S substituting for one Mo atom at a depth of 1.1 Å in Si-terminated tetragonal MoSi2(112), S does not stay on-site when relaxed by BEEF-vdW on rescaled rev-vdW-DF2 geometries (remark: the same calculation in rev-vdW-DF2 missed its lab check on pure metals; metastable, as the impurity lies lower away from the site) => substitution energy (S taken from gaseous H2S minus H2, Mo returned to solid Mo) 2.23 eV, segregation energy (from the like site 5.0 Å deep, negative if this site is favored) -2.72 eV
substitutional C impurity at a lattice site 0.7 Å beneath the (111) surface of Mo, C does not stay on-site when relaxed by rev-vdW-DF2 (remark: this method missed its lab check on pure metals; a host atom moved far off its site; metastable, as a structure with a displaced host atom lies lower) => substitution energy (C taken from gaseous CH4 minus 2 H2, Mo returned to solid Mo) 2.13 eV, segregation energy (from the like site 5.2 Å deep, negative if this site is favored) -1.66 eV
Si-terminated NbSi2(10-12) surface with one Si atom at 0.4 Å depth replaced by C, C does not stay on-site when relaxed by rev-vdW-DF2 (remark: this method missed its lab check on pure metals) => substitution energy (C taken from gaseous CH4 minus 2 H2, Si returned to solid Si) 2.91 eV, segregation energy (from the like site 4.1 Å deep, negative if this site is favored) -1.26 eV
Ir in place of one Si atom 2.5 Å below the Ni/Si-terminated NiSi(111) surface, axes b < a < c, Ir relaxes off the site by rev-vdW-DF2 (remark: this method missed its lab check on pure metals; a whole plane shifted sideways, so it may depend on the slab's size) => substitution energy (Ir taken from solid Ir, Si returned to solid Si) 1.58 eV, segregation energy (from the like site 4.9 Å deep, negative if this site is favored) -0.52 eV
substitutional Sn impurity at a lattice site 1.8 Å beneath the (100) surface of Rh by RPBE on rescaled rev-vdW-DF2 geometries (remark: the same calculation in rev-vdW-DF2 missed its lab check on pure metals) => substitution energy (Sn taken from solid α-Sn, Rh returned to solid Rh) -0.57 eV, segregation energy (from the like site 3.7 Å deep, negative if this site is favored) -0.11 eV
substitutional I at a lattice site 3.9 Å below the stepped Ru(10-15) surface by RPBE on rescaled rev-vdW-DF2 geometries (remark: the same calculation in rev-vdW-DF2 missed its lab check on pure metals) => substitution energy (I taken from gaseous HI minus ½ H2, Ru returned to solid Ru) 4.10 eV
nitrogen incorporated substitutionally at one lattice site 2.0 Å into ferromagnetic nickel from its (111) surface, N does not stay on-site when relaxed by rev-vdW-DF2 (remark: this method missed its lab check on pure metals) => substitution energy (N taken from gaseous NH3 minus 3/2 H2, Ni returned to ferromagnetic solid Ni) 2.12 eV, segregation energy (from the like site 4.0 Å deep, negative if this site is favored) -0.49 eV
single Sn impurity on a lattice site in the uppermost plane of the stepped (211) surface of Ir by r²SCAN+rVV10 on rescaled rev-vdW-DF2 geometries (remark: the same calculation in rev-vdW-DF2 missed its lab check on pure metals) => substitution energy (Sn taken from solid α-Sn, Ir returned to solid Ir) -2.46 eV, segregation energy (from the like site 4.6 Å deep, negative if this site is favored) -3.14 eV
H substituting for one Sc atom at a depth of 4.9 Å in Al/Sc-terminated Al3Sc(111), H sits at the side of the vacancy, whose formation is included by rev-vdW-DF2 (remark: this method missed its lab check on pure metals) => substitution energy (H taken from gaseous ½ H2, Sc returned to solid Sc) 2.86 eV
Ag substituting for one Ir atom at a depth of 0.6 Å in Si-terminated IrSi(011), axis convention b < a < c by r²SCAN+rVV10 on rescaled rev-vdW-DF2 geometries (remark: the same calculation in rev-vdW-DF2 missed its lab check on pure metals) => substitution energy (Ag taken from solid Ag, Ir returned to solid Ir) 1.11 eV, segregation energy (from the like site 3.5 Å deep, negative if this site is favored) -0.39 eV
F substituting for one Ni atom at a depth of 4.3 Å in Al-terminated NiAl(100), F does not stay on-site when relaxed by BEEF-vdW on rescaled rev-vdW-DF2 geometries (remark: the same calculation in rev-vdW-DF2 missed its lab check on pure metals; the clean slab may be magnetic) => substitution energy (F taken from gaseous HF minus ½ H2, Ni returned to ferromagnetic solid Ni) 1.69 eV
Zn in place of one Si atom 3.1 Å below the Si-terminated C54-TiSi2(111) surface, axes a < b < c by BEEF-vdW on rescaled rev-vdW-DF2 geometries (remark: the same calculation in rev-vdW-DF2 missed its lab check on pure metals; the clean surface is partly reconstructed) => substitution energy (Zn taken from solid Zn, Si returned to solid Si) 0.83 eV, segregation energy (from the like site 4.4 Å deep, negative if this site is favored) -0.12 eV
Si-terminated NiSi2(111) surface with one Si atom at 1.4 Å depth replaced by In by r²SCAN+rVV10 on rescaled rev-vdW-DF2 geometries (remark: the same calculation in rev-vdW-DF2 missed its lab check on pure metals; metastable, as the impurity lies lower away from the site) => substitution energy (In taken from gaseous InH3 minus 3/2 H2, Si returned to solid Si) -0.67 eV, segregation energy (from the like site 4.6 Å deep, negative if this site is favored) 0.48 eV
substitutional Ga impurity at a lattice site 3.9 Å beneath the (100) surface of Pd by RPBE on rescaled rev-vdW-DF2 geometries (remark: the same calculation in rev-vdW-DF2 missed its lab check on pure metals) => substitution energy (Ga taken from gaseous GaH3 minus 3/2 H2, Pd returned to solid Pd) -3.22 eV
Al-terminated Al3Ti(110) surface with one Al atom at 5.4 Å depth replaced by O, O does not stay on-site when relaxed by BEEF-vdW on rescaled rev-vdW-DF2 geometries (remark: the same calculation in rev-vdW-DF2 missed its lab check on pure metals) => substitution energy (O taken from gaseous H2O minus H2, Al returned to solid Al) 1.73 eV
As substituting for one Co atom at a depth of 0.7 Å in Si-terminated CoSi2(111), As does not stay on-site when relaxed by BEEF-vdW on rescaled rev-vdW-DF2 geometries (remark: the same calculation in rev-vdW-DF2 missed its lab check on pure metals; the thin clean slab is slightly more stable with its upper planes slid) => substitution energy (As taken from gaseous AsH3 minus 3/2 H2, Co returned to ferromagnetic solid Co) 0.24 eV, segregation energy (from the like site 3.8 Å deep, negative if this site is favored) -1.39 eV